{"compound": "pristine Cu(111)", "system": "surface Cu atom (bonded to 9 Cu, and to Si of the adsorbate; level with the adsorbate-free surface's top heavy atom; Cu-Cu 2.49 to 2.54 Å, Cu-adsorbate Si 2.83 Å) beside intact adsorbed SiF2, areal coverage of 1.14 per square nanometer", "method": "r2SCAN ΔSCF on r2SCAN+rVV10 geometries", "remark": "its lab check passed, but had no case like this", "Cu 2p3/2 core-level binding energy relative to EF (calibrated against one experimental peak) [eV]": 932.59, "Cu 2p3/2 binding energy shift relative to the substrate peak [eV]": -0.21, "initial-state Cu 2p3/2 chemical shift referenced to the substrate signal [eV]": -0.35, "final-state (screening) contribution to the Cu 2p3/2 binding energy shift from the substrate line [eV]": 0.14}
{"compound": "aqueous cleavage of the Si-O bond of Si(SiH3)3-OH (a cluster model of silicon) by water (helped by H3PO4)", "system": "1 M etchant, +3 explicit H2O, direct reaction, no adduct formed", "method": "LC-ωPBE-D3(BJ)/SMD//B3LYP-D4", "remark": "this method missed its lab check; the change with temperature is unreliable", "log10 of the pseudo-first-order Eyring rate constant per bond in s⁻¹ at 80 °C and 1 mol/L etchant": 0.7, "log10 of the pseudo-first-order Eyring rate constant per bond in s⁻¹ at 160 °C and 1 mol/L etchant": 1.0}
{"compound": "wurtzite GaN with Li on 2.08% of the cation sites and Ti on 4.17% of the cation sites", "system": "stress-free, one quasi-random Ga45Ti2LiN48 cell, uniform polarization reversal through the layered hexagonal structure", "method": "r²SCAN", "remark": "the same calculation in r2SCAN+rVV10 missed its lab check; real films switch at far lower fields", "forward-switching intrinsic Ec, from the steepest gradient of the energy–polarization path [MV/cm]": 35.5, "intrinsic coercive field from the maximum slope of the switching path, backward [MV/cm]": 35.6}
{"compound": "monoclinic HfO2", "system": "(S_O–Y_Hf) defect complex, global-minimum configuration found for each charge state", "method": "HSE06", "remark": "not checked against measurements", "(+1/+3) charge transition level above the VBM [eV]": 1.71, "linear pressure coefficient of ε(+3/+1) − E_VBM [meV/GPa]": -5, "shift per unit pressure of the (+3/+1) trap depth measured from the conduction band edge, EC − ET [meV/GPa]": 5}